1. Hg6SSe2Te3 in Pm, No. 6: MACE-MPA-0 (machine-learned potential) mean atomic volume 33.3 A^3/atom
2. Cu2InGaS4 in I-4, -0.75% uniaxial strain along [110]: PBEsol mean atomic volume 19.4 A^3/atom
3. ordered In0.5Ga0.5SeI in P1, No. 1: rVV10 mean atomic volume 33.5 A^3/atom
4. CdGeTeO6 in P312, No. 149: LAK mean atomic volume 12.3 A^3/atom
5. Cr6S in P-31m: HSE06 mean atomic volume 11.8 A^3/atom
6. L21 ScPt2In: TPSS mean atomic volume 17.6 A^3/atom
7. Hg4CdTe5 in I-4m2: r2SCAN mean atomic volume 35.5 A^3/atom
8. ordered Ga0.5In0.5As in R-3m, No. 166: r2SCAN mean atomic volume 20.9 A^3/atom